Simulation summary

Compound; Case; Method; Remark; Quadrupole coupling C_Q of ²H [MHz]; Field-gradient asymmetry η
amorphous In-Ga-O with In:Ga = 1:2; "H atom (of a hydroxyl; nearest O at 0.985 and 1.82 Å; its O has Ga at 1.95 Å (which has 5 O), In at 2.21 Å (5 O)) at interstitial H (charge -1; as a hydroxyl; nearest metals Ga at 2.4 Å, Ga at 2.6 Å, In at 2.6 Å, Ga at 2.7 Å and In at 3.0 Å)"; r2SCAN; "such values missed their lab check, which had only other elements; a learned potential made the glass; metals trap two of the electrons, and in HSE06 such forms are almost never as stable as charge +1"; 0.231; 0.05
a-InGaZnO (In:Ga:Zn = 1:3:2); "H atom (neighbours Zn at 1.76 Å (which has 3 O), Zn at 1.80 Å (3 O), Ga at 2.15 Å (5 O); nearest O at 2.70 and 2.73 Å) at an O vacancy holding two H (charge +2; as one H on metal and a hydroxyl; the missing O was bonded to 1 Ga and 3 Zn; nearest metals Zn at 1.8 Å, Zn at 1.9 Å, Ga at 2.2 Å, Zn at 2.9 Å and Ga at 3.3 Å)"; HSE06 on r2SCAN geometries; "such values missed their lab check, which had only other elements; a learned potential made the glass"; -0.039; 0.20
amorphous InGaZnO4 (cooled at 270 K/ps); "H atom (of a hydroxyl; nearest O at 0.974 and 2.35 Å; its O has Ga at 1.85 Å (which has 4 O), Zn at 2.00 Å (4 O)) at interstitial H (charge +1; as a hydroxyl; nearest metals Ga at 2.4 Å, Zn at 2.5 Å, Ga at 3.2 Å, Ga at 3.3 Å and In at 3.4 Å)"; HSE06 on r2SCAN geometries; "such values missed their lab check, which had only other elements; a learned potential made the glass"; 0.274; 0.05
amorphous In-Ga-O with In:Ga = 1:5; "H atom (of a hydroxyl; nearest O at 0.998 and 1.68 Å; its O has Ga at 1.99 Å (which has 5 O), Ga at 1.99 Å (4 O), Ga at 2.03 Å (5 O)) at an O vacancy with two H 4.2 and 7.2 Å away (charge +2; as one H on metal and a hydroxyl; the missing O was bonded to 3 Ga; the metals nearest to the vacant site are Ga at 1.9 Å, Ga at 2.2 Å, Ga at 2.3 Å, Ga at 3.0 Å and Ga at 3.0 Å)"; HSE06 on r2SCAN geometries; "such values missed their lab check, which had only other elements; a learned potential made the glass"; 0.191; 0.14
In2O3 in the amorphous phase; "H atom (neighbours In at 1.84 Å (which has 4 O), In at 2.18 Å (5 O); nearest O at 2.68 and 2.69 Å) at an O vacancy with one H 2.5 Å away (charge -1; as H on metal; the missing O was bonded to 3 In; the metals nearest to the vacant site are In at 1.7 Å, In at 2.0 Å, In at 2.5 Å, In at 3.3 Å and In at 4.0 Å)"; r2SCAN; "such values missed their lab check, which had only other elements; a learned potential made the glass; it may ionize in a larger cell; metals trap two of the electrons, and in HSE06 such forms are almost never as stable as charge +1"; 0.037; 0.48
a-InGaZnO (In:Ga:Zn = 4:1:1); "H atom (neighbours In at 1.77 Å (which has 4 O), Zn at 1.96 Å (4 O); nearest O at 2.38 and 2.48 Å) at interstitial H (charge -1; as H on metal; nearest metals In at 1.8 Å, Zn at 2.0 Å, In at 2.6 Å, Ga at 3.0 Å and Ga at 3.2 Å)"; LAK on r2SCAN geometries; "such values missed their lab check, which had only other elements; a learned potential made the glass; usually not the lowest form at this charge"; 0.058; 0.17
amorphous In-Zn-O with In:Zn = 2:1; "H atom (neighbours Zn at 1.71 Å (which has 3 O), In at 1.88 Å (5 O); nearest O at 2.60 and 2.64 Å; H at 2.26 Å) at an O vacancy holding two H (charge 0; as two H on metals; the missing O was bonded to 2 In and 2 Zn; nearest metals Zn at 2.1 Å, In at 2.3 Å, In at 2.5 Å, In at 3.0 Å and Zn at 3.3 Å)"; r2SCAN; "such values missed their lab check, which had only other elements; a learned potential made the glass; includes a lasting rearrangement of the glass"; 0.058; 0.29
amorphous In-Zn-O with In:Zn = 1:2; "H atom (neighbours Zn at 1.76 Å (which has 4 O), In at 1.91 Å (4 O); nearest O at 2.54 and 2.68 Å) at an O vacancy holding one H (charge -1; as H on metal; the missing O was bonded to 2 In and 2 Zn; nearest metals Zn at 1.9 Å, In at 1.9 Å, Zn at 2.4 Å, In at 2.6 Å and Zn at 3.0 Å)"; r2SCAN; "such values missed their lab check, which had only other elements; a learned potential made the glass; it may ionize in a larger cell; metals trap two of the electrons, and in HSE06 such forms are almost never as stable as charge +1"; 0.034; 0.86